Simulation summary

compound	symmetry	case	functional	result
InBN2	Cm	+1% uniaxial strain along [010]	MACE-MPA-0 (machine-learned potential)	energy difference ΔE with respect to the unstrained lattice 1.525 meV atom⁻¹; uniaxial tensile stress (negative in compression) 4.108 GPa
rutile TiO2	P4_2/mnm	+1.5% biaxial strain in the (001) plane, other dimensions held	Buckingham (force field)	energy difference ΔE with respect to the unstrained lattice 7.458 meV atom⁻¹; average in-plane stress (tensile positive) 7.561 GPa